Simulation summary

r2SCAN on HSE06 geometries predicts that Re on Al's site in wurtzite AlN [P63mc] (charge +2, spin 1, about C3v symmetry, nucleus: Al with 4 N at 1.85 to 1.97 Å, 3.05 Å from the atom with the most spin, mean of 3 alike) (remark: the isotropic part lacks core polarization) has a ²⁷Al isotropic hyperfine coupling constant of 16.5 MHz and a ²⁷Al anisotropic hyperfine constant b (A∥ = a + 2b) of 1.45 MHz. HSE06 hybrid DFT gives Hf on Al's site next to a vacancy of Al in alpha-Al2O3 [R-3c] (charge +1, spin 3/2, about C1 symmetry, nucleus: Al with 6 O at 1.83 to 1.96 Å, 3.71 Å from the atom with the most spin) (remark: the ground state is unsure; the isotropic part lacks core polarization) a ²⁷Al isotropic hyperfine coupling constant of -12.3 MHz and a ²⁷Al anisotropic hyperfine constant b (A∥ = a + 2b) of -0.42 MHz.